Simulation summary

| formula | case | theory | remark | result |
|---|---|---|---|---|
| gaseous Ir(SiH2Cl)(acac)Cl(CO) | acac: acetylacetonate | ωB97X-D3(BJ) | - | electric dipole moment 5.55 D |
| chromium–gold neutral-atom pair in isolation | lowest electronic state found, positive if the Au end is positive | scalar-relativistic r2SCAN | - | electric dipole moment at an internuclear distance of 2.2 Å -2.49 D |
| gaseous Rh(PF3)2 | name: bis(trifluorophosphine)rhodium | ωB97M-V without VV10//ωB97X-D3(BJ) | - | electric dipole moment 3.12 D |
| cadmium–xenon neutral-atom pair in isolation | lowest electronic state found, positive if the Xe end is positive | scalar-relativistic r2SCAN | - | electric dipole moment at an internuclear distance of 3.75 Å 0.49 D |
| gaseous Mo(Si(OSiH3)3)(OH)F4 | - | ωB97X-D3(BJ) | a species has a lower, rearranged form | electric dipole moment 2.71 D |
| gaseous Ta(OOH)Cl4 | - | ωB97X-D3(BJ) | - | electric dipole moment 1.57 D |
| gaseous Rh(CH3O)(CO)4 | - | ωB97X-D3(BJ) | - | electric dipole moment 2.34 D |
| gaseous PH3 | name: phosphine | ωB97M-V without VV10//ωB97X-D3(BJ) | - | electric dipole moment 0.53 D; orientationally averaged static electronic polarizability 4.53 Å³ |
| gaseous Te(OH) | - | PBE0-D3(BJ) | - | molecular dipole moment 1.30 D; E(HOMO) -6.22 eV; computed energy difference between the LUMO and the HOMO 2.49 eV; zero-point vibrational energy 33.0 kJ/mol; standard molar entropy at 298 K 260 J/(mol K); strongest infrared absorption peak, harmonic wavenumber 3871 cm⁻¹ |
| tungsten–mercury neutral-atom pair in isolation | lowest electronic state found, positive if the Hg end is positive | scalar-relativistic r2SCAN | - | electric dipole moment at an internuclear distance of 1.6 Å 0.09 D; electric dipole moment at an internuclear distance of 1.8 Å 0.95 D; electric dipole moment at an internuclear distance of 2 Å -0.37 D; electric dipole moment at an internuclear distance of 2.2 Å -0.40 D; electric dipole moment at an internuclear distance of 2.4 Å -0.37 D; electric dipole moment at an internuclear distance of 2.6 Å -0.30 D |
| gaseous [Zn(iBu)2]2 | - | PBE0-D3(BJ) | - | molecular dipole moment 0.40 D; E(HOMO) -6.59 eV; computed energy difference between the LUMO and the HOMO 6.14 eV; zero-point vibrational energy 1271.3 kJ/mol; standard molar entropy at 298 K 757 J/(mol K); strongest infrared absorption peak, harmonic wavenumber 3113 cm⁻¹ |
| chromium–silver neutral-atom pair in isolation | lowest electronic state found, positive if the Ag end is positive | scalar-relativistic r2SCAN | - | electric dipole moment at an internuclear distance of 2 Å -1.57 D; electric dipole moment at an internuclear distance of 2.2 Å -1.60 D; electric dipole moment at an internuclear distance of 2.4 Å -1.65 D |
| gaseous Sn(CH3O)Cl | - | ωB97X-D3(BJ) | - | electric dipole moment 1.77 D |
| gaseous PCl2(OH) | - | PBE0-D3(BJ) | - | molecular dipole moment 1.17 D; E(HOMO) -8.23 eV; computed energy difference between the LUMO and the HOMO 7.10 eV; zero-point vibrational energy 46.8 kJ/mol; standard molar entropy at 298 K 314 J/(mol K); strongest infrared absorption peak, harmonic wavenumber 493 cm⁻¹ |
| gaseous Ru(SiH3)2(chd)(CO)2 | chd: 1,3-cyclohexadiene | ωB97X-D3(BJ) | - | electric dipole moment 3.54 D |
| gaseous Ta(NH2)4 | name: tetraamidotantalum | ωB97M-V without VV10//ωB97X-D3(BJ) | - | electric dipole moment 0.00 D |
| gaseous HfF2(NMe2) | name: (dimethylamido)difluorohafnium | ωB97M-V without VV10//ωB97X-D3(BJ) | - | electric dipole moment 2.67 D |
| gaseous B(NMe2)2(OiPr) | - | PBE0-D3(BJ) | - | molecular dipole moment 1.05 D; E(HOMO) -5.91 eV; computed energy difference between the LUMO and the HOMO 5.68 eV; zero-point vibrational energy 709.1 kJ/mol; standard molar entropy at 298 K 490 J/(mol K); strongest infrared absorption peak, harmonic wavenumber 1567 cm⁻¹ |
| nitrogen–tin neutral-atom pair in isolation | lowest electronic state found, positive if the Sn end is positive | scalar-relativistic r2SCAN | - | electric dipole moment at an internuclear distance of 1 Å -1.35 D; electric dipole moment at an internuclear distance of 1.1 Å 0.17 D; electric dipole moment at an internuclear distance of 1.2 Å 1.11 D; electric dipole moment at an internuclear distance of 1.3 Å 1.72 D; electric dipole moment at an internuclear distance of 1.4 Å 2.16 D; electric dipole moment at an internuclear distance of 1.5 Å 2.54 D |
| gaseous LaCl3(PH3) | name: trichloro(phosphine)lanthanum | ωB97M-V without VV10//ωB97X-D3(BJ) | - | electric dipole moment 1.40 D |
| gaseous SnBrI3 | name: bromotriiodotin | ωB97M-V without VV10//ωB97X-D3(BJ) | - | electric dipole moment 0.71 D |
| gaseous PbEt4 | - | PBE0-D3(BJ) | - | molecular dipole moment 0.17 D; E(HOMO) -6.67 eV; computed energy difference between the LUMO and the HOMO 6.33 eV; zero-point vibrational energy 679.0 kJ/mol; standard molar entropy at 298 K 545 J/(mol K); strongest infrared absorption peak, harmonic wavenumber 3026 cm⁻¹ |
| gaseous Zn(acac)2(NH2Me) | acac: acetylacetonato | PBE0-D3(BJ) | - | molecular dipole moment 2.46 D; E(HOMO) -6.17 eV; computed energy difference between the LUMO and the HOMO 5.42 eV; zero-point vibrational energy 767.4 kJ/mol; standard molar entropy at 298 K 660 J/(mol K); strongest infrared absorption peak, harmonic wavenumber 1658 cm⁻¹ |
| gaseous Ge2H6 | - | PBE0-D3(BJ) | - | molecular dipole moment 0.00 D; E(HOMO) -8.16 eV; computed energy difference between the LUMO and the HOMO 7.85 eV; zero-point vibrational energy 121.1 kJ/mol; standard molar entropy at 298 K 299 J/(mol K); strongest infrared absorption peak, harmonic wavenumber 2154 cm⁻¹ |
| phosphorus–scandium neutral-atom pair in isolation | lowest electronic state found, positive if the Sc end is positive | scalar-relativistic r2SCAN | - | electric dipole moment at an internuclear distance of 0.45 Å 5.33 D; electric dipole moment at an internuclear distance of 0.5 Å 5.47 D; electric dipole moment at an internuclear distance of 0.6 Å 5.11 D; electric dipole moment at an internuclear distance of 0.7 Å 3.13 D; electric dipole moment at an internuclear distance of 0.8 Å 2.99 D; electric dipole moment at an internuclear distance of 0.9 Å 2.43 D |
| potassium–strontium neutral-atom pair in isolation | lowest electronic state found, positive if the Sr end is positive | scalar-relativistic r2SCAN | - | electric dipole moment at an internuclear distance of 0.6 Å 0.11 D; electric dipole moment at an internuclear distance of 0.7 Å 0.07 D; electric dipole moment at an internuclear distance of 0.8 Å 0.96 D; electric dipole moment at an internuclear distance of 0.9 Å 0.94 D; electric dipole moment at an internuclear distance of 1 Å 1.17 D; electric dipole moment at an internuclear distance of 1.1 Å -0.29 D |
| gaseous SeCl(NCO) | - | PBE0-D3(BJ) | - | molecular dipole moment 1.65 D; E(HOMO) -6.94 eV; computed energy difference between the LUMO and the HOMO 4.27 eV; zero-point vibrational energy 37.6 kJ/mol; standard molar entropy at 298 K 346 J/(mol K); strongest infrared absorption peak, harmonic wavenumber 2338 cm⁻¹ |
| fluorine–rhenium neutral-atom pair in isolation | lowest electronic state found, positive if the Re end is positive | scalar-relativistic r2SCAN | - | electric dipole moment at an internuclear distance of 0.5 Å -1.83 D; electric dipole moment at an internuclear distance of 0.6 Å -2.71 D; electric dipole moment at an internuclear distance of 0.7 Å -4.65 D; electric dipole moment at an internuclear distance of 0.8 Å -4.72 D; electric dipole moment at an internuclear distance of 0.9 Å -4.20 D; electric dipole moment at an internuclear distance of 1 Å -3.38 D |
| gaseous Ni(CH3N(CH2)CH2CH(CH3)O)(dmap) | dmap: 1-dimethylamino-2-propoxide | ωB97X-V | spin-contaminated | electric dipole moment 2.62 D |
| gaseous AuCl3 | name: gold trichloride | ωB97M-V without VV10//ωB97X-D3(BJ) | - | electric dipole moment 0.56 D |
| gaseous LaMeCl2 | name: dichloro(methyl)lanthanum | ωB97M-V without VV10//ωB97X-D3(BJ) | - | electric dipole moment 4.46 D |
| gaseous BBrCl2 | - | ωB97X-D3(BJ) | - | electric dipole moment 0.05 D |